PBEsol on HSE06 geometries predicts that a defect pair of a H interstitial defect and a Ge atom occupying a Si lattice site in 4H-SiC (4H polytype, charge 0, spin 1/2, on the quasi-cubic site of Si, about Cs symmetry, nucleus: C with 4 Si at 1.88 to 1.90 Å, 2.3 Å from the atom with the most spin) (remark: this charge is never the stable one) has a carbon-13 contact hyperfine coupling of 14.3 MHz, an axial component b of the carbon-13 hyperfine tensor (A∥ = a + 2b) of 4.40 MHz and a net unpaired spin inside the atomic Voronoi polyhedron of 0.041 electrons.